ScCr2O3Cl3 (P21/m) by r2SCAN+rVV10 -> volume 17 Å³ per atom
RbSc2I2F5 (No. 139) by r2SCAN+rVV10 -> density 4.01 g/cm³, cohesive energy 4.92 eV/atom
sodium silver oxide NaAg3O2 (No. 72) by GGA-PBE -> formation energy -0.5 eV per atom
BaSi2S5 (No. 157) by r²SCAN -> volume 24 Å³ per atom
CoO(OH) (No. 62), spin-restricted by r2SCAN+U -> theoretical band gap 2.2 eV
intermetallic Mg3Zr (No. 221) by r²SCAN -> largest atomic moment 0.91 μB, magnetisation 0.00 T, size of the spin polarisation at Fermi level 0.0 %, lead of parallel spins over the best other order -70 meV per magnetic atom
potassium tantalum niobium oxide KTa2NbO8 (No. 63) by r2SCAN+rVV10 -> formation energy -3.0 eV per atom
AuCu3-type YIn3 (Pm-3m), no spin by r²SCAN -> shear modulus 26 GPa, Young's modulus 68 GPa
lithium iron oxide LiFeO2 (No. 227) by r2SCAN+U -> volume 9 Å³ per atom
thallium radium fluoride Tl2RaF4 (No. 139) by GGA-PBE -> magnetic moment 0.0 μB per atom
intermetallic LaIr4Pb (No. 216) by r²SCAN -> magnetic moment 0.0 μB per atom
Na3ScI2Br4 (No. 14) by HSE -> theoretical band gap 4.0 eV
magnesium nickel arsenide MgNi4As2 (No. 136) by r²SCAN -> density 7.30 g/cm³, energy above competing phases 11 meV/atom, cohesive energy 4.05 eV/atom, states at Fermi level 0.50 per eV per atom
intermetallic Au3Zn (No. 127) by r2SCAN, from the elastic constants -> longitudinal sound speed of a polycrystal 3.16 km/s, shear sound speed of a polycrystal 1.11 km/s, Debye temperature from the elastic constants 142 K
(SBrF2)(BF4) (No. 1) by r2SCAN+D4 -> magnetic moment 0.0 μB per atom
Be4SeF6 (No. 216) by r²SCAN -> formation energy -2.9 eV per atom
Mn3Cu4Au2Al3 (P-3m1) by r²SCAN -> formation energy -0.3 eV per atom
lithium sulfide Li2S (No. 194) by r²SCAN -> magnetic moment 0.0 μB per atom
calcium cobalt oxide Ca3Co5O10 (No. 1) by r2SCAN+U -> density 4.95 g/cm³, energy above competing phases 86 meV/atom
intermetallic Mg3Pd (No. 194) by r²SCAN -> magnetic moment 0.0 μB per atom
Y3Sn (P63/mmc) by GGA-PBE -> volume 29 Å³ per atom
Ra2BaTeO6 (Pc) by r²SCAN -> formation energy -2.4 eV per atom
cesium platinum selenide CsPt2Se3 (No. 166) by GGA-PBE -> volume 30 Å³ per atom
Li2MnF4 (C2/m), element: Li by r2SCAN+U -> mean binding energy of the Li 4.74 eV per atom, mean voltage for removing all the Li 4.74 V, swelling with the Li, against the emptied crystal 28.7 %, energy above rivals with all the Li removed 43 meV per atom, specific energy as a cathode for Li 1753 Wh/kg